According to r2SCAN+rVV10//rev-vdW-DF2, the reaction ZrI* + H* → Zr* + HI* on Al-terminated D023-ZrAl3(110) (remark: the same calculation in rev-vdW-DF2 missed its lab check; no saddle was found on the path) has an energy of the proposed path's top above the separately adsorbed reactants of 2.72 eV.

At the PBEsol ΔSCF on HSE06 geometries level, an O atom (bonded to 4 Al at 1.78 to 2.13 Å; 3.4 Å from the defect's centre; 5.1 Å into the amorphous Al2O3 from the interface at the C face (000-1) of 4H-SiC) at an O vacancy (charge +2; 5.3 Å into the amorphous Al2O3 from the interface at the C face (000-1) of 4H-SiC) in a stack of Al2O3/4H-SiC(0001) (remark: atoms' shifts narrowly missed their lab check; one small model of the interface; includes a wider rearrangement of the stack) shows a core-level O 1s binding-energy shift (relative to the mean line inside the amorphous Al2O3 without the defect) of 0.62 eV, an initial-state part of the O 1s shift (relative to the mean line inside the amorphous Al2O3 without the defect) of 0.79 eV and a final-state (screening) part of the O 1s shift (relative to the mean line inside the amorphous Al2O3 without the defect) of -0.17 eV.

According to DFT-PBEsol, the polar Pca2₁ phase of ZrO2 with 6.25 cat.% Nd and compensating vacancies on 1.56% of O sites ((111) layer, -2% biaxial strain, one quasi-random Zr30Nd2O63 structure, lowest polarization-inversion path found with no constraint on the path, 32 formula units) (remark: not checked against measurements) has a switching barrier of 26.6 meV per formula unit.

According to PBEsol ΔSCF on HSE06 geometries, a C atom (bonded to 1 C at 1.65 Å and 3 Si at 1.89 to 2.00 Å; 2.1 Å from the defect's centre; 1.3 Å into the 4H-SiC from the interface at the Si face (0001) of 4H-SiC) at a regular C-C bond with added 2 F (charge -2; 0.2 Å into the amorphous SiO2 from the interface at the Si face (0001) of 4H-SiC) in a stack of model 4 of the polar SiO2/4H-SiC interfaces (remark: atoms' shifts narrowly missed their lab check; one small model of the interface; the passivant doesn't stay bonded at the defect) has a core-level C 1s binding-energy shift (relative to the mean line inside the 4H-SiC without the defect) of -0.39 eV, an initial-state part of the C 1s shift (relative to the mean line inside the 4H-SiC without the defect) of -0.47 eV and a final-state (screening) part of the C 1s shift (relative to the mean line inside the 4H-SiC without the defect) of 0.08 eV.

According to DD-PBE0 on HSE06 geometries, the tungsten–vacancy complex (WHf–VO) in ordered Hf0.5Zr0.5O2 in Pc (polar orthorhombic phase, Hf and Zr in alternate (001) planes, charge 0, spin 1, on the O site with 2 Hf and 2 Zr at a mean 2.19 Å, about C1 symmetry, nucleus: Hf with 6 O at 2.01 to 2.22 Å, 3.52 Å from the atom with the most spin) has a net spin on the atom (in its Voronoi cell) of -0.018 electrons.

At the DFT (r2SCAN) level, an In atom (neighbours O at 2.10, 2.12, 2.18, 2.21, 2.24 and 2.27 Å; nearest metal Zn at 3.14 Å; 3.05 Å from the defect) at interstitial H (charge +1; as a hydroxyl; nearest metals In at 2.6 Å, In at 2.7 Å, In at 2.8 Å, Zn at 3.0 Å and In at 3.1 Å) in amorphous In-Zn-O with In:Zn = 1:1 (remark: not checked against measurements; a learned potential made the glass; without the cell's charged background, about 0.2 eV higher per unit of positive charge; with the core hole its sign may differ) shows an initial-state In 1s binding-energy shift (relative to its element's mean in the defect-free film) of 0.09 eV and an initial-state In 1s binding-energy shift (relative to the same atom without the defect) of 0.37 eV.

At the optB88-vdW//rev-vdW-DF2 level, the reaction CuI* + H* → Cu* + HI* on Al-terminated θ-CuAl2(001) precovered with 19.2 H per nm² (A = 1.46 nm²) (remark: the same calculation in rev-vdW-DF2 missed its lab check on clean surfaces' barriers; the layer rearranges into a higher form than its reference, and a lower one may exist; the path's real top is probably higher; only an estimate, as no saddle converged) shows an activation barrier from the separately adsorbed reactants of 1.81 eV.

According to PBE0-D3(BJ)//ωB97X-D3(BJ), the reactant complex of the gas-phase oxidative addition Rh(C2H4)(acac) + H2S → RhH(C2H4)(acac)(SH) (singlet; acac: acetylacetonate) (remark: not checked against measurements) has an enthalpy at 298 K relative to the separated reactants of -131.9 kJ/mol.

According to a collision-limit estimate on ωB97M(2)//PBE0-D3(BJ), the gas-phase reaction [Ag(iPr-amd)]2 → 2 Ag(iPr-amd) (iPr-amd: N,N'-diisopropylacetamidinato) (remark: not checked against measurements) has a log10 of an upper bound on the high-pressure rate constant in s⁻¹ (200 °C) of -14.1, a log10 of an upper bound on the high-pressure rate constant in s⁻¹ (300 °C) of -7.9 and a log10 of an upper bound on the high-pressure rate constant in s⁻¹ (400 °C) of -3.6.

At the rev-vdW-DF2 level, the reaction 5 TiF4(g) + 13 SiH3N(CH3)2(g) → Ti5Si3(s) + 13 CH3NCH2(g) + 10 SiF2(g) + 26 H2(g) (remark: this method missed its lab check, putting depositions too far uphill) shows an electronic reaction energy of 30.05 eV, a reaction free energy with each gas at 1 bar (200 °C) of 7.39 eV, a reaction free energy with each gas at 1 bar (300 °C) of 3.39 eV and a reaction free energy with each gas at 1 bar (400 °C) of -0.65 eV.

According to r2SCAN on HSE06 geometries, a substitutional iron impurity at the silicon site (FeSi) in 3C-silicon carbide in F-43m (3C polytype, charge +1, spin 1/2, about D2d symmetry, nucleus: Si with 4 C at 1.88 to 1.92 Å, 3.09 Å from the atom with the most spin, mean of 4 alike) (remark: the ground state is unsure; may be spin-contaminated; the isotropic part lacks core polarization) has an isotropic ²⁹Si hyperfine coupling a of -26.4 MHz and an axial ²⁹Si hyperfine coupling b (A∥ = a + 2b) of -2.85 MHz.

At the r2SCAN with a full core hole level, an O atom (neighbours Ga at 1.85 Å (which has 4 O), Ga at 1.86 Å (4 O), In at 2.21 Å (4 O)) in amorphous In-Ga oxide (In:Ga = 2:1) (defect-free, quenched sample 1, 1 eV broadening, energy scale calibrated to ZnO's measured peak) (remark: not checked against measurements; a learned potential made the glass) shows a peak cross-section of the O K-edge absorption (1st of 3 peaks) of 1.23 Mb, a peak cross-section of the O K-edge absorption (2nd of 3 peaks) of 0.86 Mb and a peak cross-section of the O K-edge absorption (3rd of 3 peaks) of 0.38 Mb.

At the rev-vdW-DF2 level, the band of the rock of CH3 bonded to three Mo (mixed with the torsion of CH3 bonded to three Mo; the lower in wavenumber of 2 such; one mode per cell) at the reacting site before the step Me* + H* → CH4 (earlier: CH4 dissociates at a bond to H) on bare Mo(110) (1.1 nm² cell) (remark: not checked against measurements) shows an infrared intensity (per cell, field normal to the surface) of 0.0 km/mol.

At the CCSD(T)//ωB97X-D3(BJ) level, electron-attachment-induced OH loss from gas-phase MoCl5(OH) giving MoCl5⁻ (remark: not checked against measurements; some of this molecule's thresholds have a large triples correction) shows a thermochemical threshold energy at 0 K of -2.16 eV.

According to transition-state theory on r2SCAN+rVV10, the reaction Si-O + H2 → Si-H + H-O of one molecule with one Si-O bond in non-crystalline Si4O5N2 (attack on Si bonded to 2 O and 2 N, cleaving one typical 1.65 Å bond to O that bridges 2 Si at 139°) (remark: not checked against measurements; a learned potential made the glass; the highest of 2 saddles; no tunnelling or back reaction) has a log10 of the prefactor in s⁻¹ (including the zero-point term, 25 °C) of 12.1, a log10 of the rate constant in s⁻¹ (once the molecule is beside the bond, 400 °C) of -6.9, a log10 of the rate per bond in s⁻¹ (in equilibrium with the gas at 1 bar, 400 °C) of -14.0, a log10 of the prefactor in s⁻¹ (including the zero-point term, 400 °C) of 12.1, a log10 of the rate constant in s⁻¹ (once the molecule is beside the bond, 900 °C) of 1.0 and a log10 of the rate per bond in s⁻¹ (in equilibrium with the gas at 1 bar, 900 °C) of -5.3.

According to DD-PBE0 on HSE06 geometries, the carbon–vacancy complex (CB–VB) in c-boron nitride (charge +1, spin 3/2, about Cs symmetry, nucleus: B with 4 N at 1.53 to 1.57 Å, 3.08 Å from the atom with the most spin, mean of 2 alike) has an isotropic ¹¹B hyperfine coupling a of -6.08 MHz, an axial ¹¹B hyperfine coupling b (A∥ = a + 2b) of 1.04 MHz and a net spin on the atom (in its Voronoi cell) of -0.005 electrons.